Computed values

[hybrid DFT (HSE06)] Si3N4 capped with SiO2, added Br atom (bonded to 1 Si at 2.19 Å; 1.0 Å into the amorphous SiO2 from the interface) at a Si dangling bond (backed by two N and one O) with added Br (charge 0; 0.2 Å into the amorphous SiO2 from the interface) in a stack (remark: one small model of the interface): ground-state intrinsic atomic orbital charge q_IAO of Br = -0.18 e
[r2SCAN+rVV10] single He atom on a pristine freestanding 1H-MoTe2 monolayer (remark: r2SCAN+rVV10 missed its lab check on the few such cases measured): energy of the penetration transition state with respect to the free gas = 3.76 eV, physisorption energy E_phys (negative if exothermic) = -0.009 eV, E(in-pore minimum) − E(sheet) − E(free gas) = 3.16 eV, translocation barrier measured from the physisorption minimum = 3.77 eV, overall translocation barrier relative to the in-pore binding site = 0.61 eV
[r2SCAN+rVV10] amorphous SiO2 with 4.1 OH per nm², band of the antisymmetric C-H stretch of CH2 bonded to two C (2 modes per cell) at the reacting site after the step O-H* + SiMe3(NC4H8) → O-SiMe2(NC4H8)* + CH4, 1.5 nm² cell (remark: such values missed their lab check in r2SCAN+rVV10; one small patch, and a learned potential made the glass; the product may have lower forms): ω_harm (intensity-weighted mean) = 3103 1/cm, anharmonic frequency (Morse estimate) = 2975 1/cm, harmonic band position after H → D exchange = 2300 1/cm
[r2SCAN+rVV10//rev-vdW-DF2] reaction CO* → C* + O* on Si-terminated tetragonal WSi2(112) precovered with 14.5 Si per nm², lateral cell area: 1.24 nm² (remark: the same calculation in rev-vdW-DF2 missed its lab check on clean surfaces' barriers; the surface itself rearranges; the search may have missed a lower arrangement of the layer): energy barrier for the surface reaction from the adsorbed initial state = 0.36 eV, apparent activation barrier, referenced to the gas-phase reactant = -1.09 eV, ΔEa,app (covered − clean), with gas-phase reference states = -1.01 eV
[r2SCAN ΔSCF] amorphous oxide of In and Zn in the atomic ratio 5:1, In atom (with a share of the trapped electrons; neighbours O at 2.11, 2.11, 2.14 and 2.18 Å; nearest metal Zn at 2.91 Å; 4.38 Å from the defect) at interstitial H (charge -1; as a hydroxyl; nearest metals Zn at 2.5 Å, Zn at 2.7 Å, In at 2.8 Å, In at 2.8 Å and In at 2.9 Å) (remark: not checked against measurements; a learned potential made the glass; it may ionize in a larger cell; metals trap two of the electrons, and in HSE06 such forms are almost never as stable as charge +1; without the cell's charged background, about 0.2 eV higher per unit of positive charge): EB(In 3d) − ⟨EB(In 3d, defect-free film)⟩ = -0.76 eV
[r2SCAN with half a core hole] amorphous In-Ga-Zn oxide (In:Ga:Zn = 3:2:1), O atom (neighbours In at 2.06 Å (which has 5 O), In at 2.07 Å (6 O), In at 2.13 Å (5 O)), defect-free, quenched sample 6, 1 eV broadening, energy scale calibrated to ZnO's measured peak (remark: not checked against measurements; a learned potential made the glass): peak absorption cross section at the oxygen K edge (1st peak out of 2) = 1.05 Mb, O K-edge absorption cross section at the 2nd of 2 peaks = 0.87 Mb
[PBEsol on HSE06 geometries] monoclinic HfO2 [P21/c], C on O's site next to Y on Hf's site, charge 0, spin 1/2, on the O site with 3 Hf at a mean 2.08 Å, about C1 symmetry, nucleus: Hf with 7 O at 2.05 to 2.22 Å, 3.09 Å from the atom with the most spin (remark: the isotropic part lacks core polarization): Hf-177 isotropic HFCC = 15.4 MHz, ¹⁷⁷Hf anisotropic hyperfine parameter b (A∥ = a + 2b) = 0.96 MHz
[optB86b-vdW on r2SCAN geometries] orthorhombic rhodium silicide [No. 62], Zr on the Rh site (Zr_Rh), Δμi ≤ 0 and vacancy E_f ≥ 0 as the only bounds on the rich limits, no limits from other compounds (remark: not checked against measurements; may not be converged with the cell's size): Zr impurity formation energy in the Rh-rich limit, referenced to bulk Zr = 1.50 eV, Zr impurity formation energy in the Si-rich limit, referenced to bulk Zr = -0.07 eV
[B3LYP-D4/C-PCM] transition state in the aqueous oxidation of the Ge-H bond of GeH2(SiH3)-H (a cluster model of SiGe) by H2O2 with NH3, 3 further explicit waters, etchant at 1 mol/L, its parts already together, one-step oxidation; at this point: Ge-O forms, H-O forms, Ge-H breaks, O-O breaks and H transfer: length of the Ge–H bond to the leaving group = 1.659 Å, imaginary frequency magnitude = 784 1/cm, forming Ge–O bond distance = 2.819 Å, entering group–reaction centre–leaving group angle = 15 degrees
[HSE06 on r2SCAN geometries] amorphous Ga2O3 (a-Ga2O3), Ga atom (bonded to 5 O; 3.57 Å from the defect) at interstitial H (charge +1; as a hydroxyl; nearest metals Ga at 2.4 Å, Ga at 2.4 Å, Ga at 2.6 Å, Ga at 2.7 Å and Ga at 3.4 Å) (remark: such values missed their lab check; a learned potential made the glass; the sign means little, as η is near 1): nuclear quadrupole coupling constant C_Q of ⁷¹Ga = 9.0 MHz
[rev-vdW-DF2] N2 adsorbed on the MeCp-precovered Ir(111) surface (1.9 MeCp/nm²), lateral cell area: 1.61 nm²: total net Bader charge summed over the adsorbate atoms = -0.27 e, adsorbate-induced work function change = 0.06 eV, largest harmonic frequency of the adsorbed species = 2093 1/cm
[HSE06 on r2SCAN geometries (VASP)] hexagonal germanium [No. 194], Ge-site O substitution at the I3 (T2) fault lying in the (0001) plane, defect charge of 0 (remark: not checked against measurements): segregation energy at the site closest to the fault plane (negative = bound) = 0.075 eV, segregation energy at the lowest-energy site near the fault (negative = bound) = 0.048 eV
[PBEsol on rescaled r2SCAN geometries] tetragonal titanium trialuminide [No. 139], suspended 1.06 nm diameter [001]-oriented nanowire, D0₂₂ structure, 48 atoms per repeat, Al36Ti12 (remark: partly reconstructed from the ideal cut; functionals differ widely on its moments): maximum magnetic moment per atomic site = 0.42 Bohr magnetons, lowest site magnetic moment (largest moment taken as positive) = -0.04 Bohr magnetons, sum of local magnetic moments per 48-atom cell = 2.14 Bohr magnetons
[DFT (r2SCAN)] a-InGaZnO (In:Ga:Zn = 1:3:2), Ga atom (bonded to 4 O; 3.35 Å from the defect) at interstitial H (charge +1; as a hydroxyl; nearest metals Ga at 2.3 Å, Zn at 2.4 Å, Zn at 2.4 Å, Ga at 2.7 Å and Zn at 2.7 Å) (remark: not checked against measurements; a learned potential made the glass; without the cell's charged background, about 0.2 eV higher per unit of positive charge; with the core hole its sign may differ): initial-state ΔBE(Ga 1s) vs. the Ga mean in the defect-free film = -0.17 eV, Ga 1s binding energy shift in the initial-state approximation, relative to the same atom without the defect = -0.09 eV
[LAK with a full core hole on r2SCAN geometries] a-InGaZnO (In:Ga:Zn = 3:1:1), O atom (neighbours Ga at 1.90 Å (which has 4 O), Zn at 2.01 Å (4 O), In at 2.17 Å (5 O), In at 2.28 Å (6 O)), defect-free quenched configuration #6, spectral broadening 1 eV, measured ZnO peak used as the energy calibration standard (remark: not checked against measurements; a learned potential made the glass): peak absorption cross section at the oxygen K edge (1st peak out of 2) = 1.47 Mb, O K-edge absorption cross section at the 2nd of 2 peaks = 0.66 Mb
[DFT (r2SCAN)] near-interface Ga dangling bond with three N back-bonds at SiO2/GaN(1-100), 0.7 Å into the GaN from interface 2, total charge 0, reaction: Ga• + HF → Ga-F + H (remark: one path at one site in one model; an end point may not be fully relaxed; not checked against measurements): ΔE_rxn = 0.78 eV